LaLu₂NbO₇ in Cmcm by DFT (r2SCAN) => formation energy from the elements -3.66 eV per atom
Sc₅MnPd₄ in P4/mmm by HISS => net magnetization 0.39 μB per atom
FrRb₂TaTe₄ in I-42m by hybrid DFT (HSE06) => calculated minimum direct band gap 2.099 eV, hole eff. mass (directional harmonic avg.) 0.917 m₀
Co₄PtNi₃ in C2/m, -0.75% biaxial strain in the (100) plane by DFT (PBEsol) => atomic volume 11.0 Å³ per atom
Au₅Al in Pmmn by DFT (r2SCAN) => K_0 145 GPa
In₃Ag₂Co₂Sb₃ in P3m1 by PET-OMat-S (machine-learned potential) => atomic volume 22.0 Å³ per atom
TaIr in Pmma by hybrid DFT (HSE06) => formation energy from the elements -0.71 eV per atom
Fe₆IrAl in R-3m by DFT (PBEsol) => net magnetization 1.81 μB per atom